Calculations on Hf3ZrO8 (space group Amm2) with PBEsol (remark: doubtful) yield a hole effective mass (harmonic mean over directions) of 1.278 m₀.
Calculations on Ge4STe3 (space group Pm) with GLLB-SC yield a hole effective mass (harmonic mean over directions) of 0.123 m₀.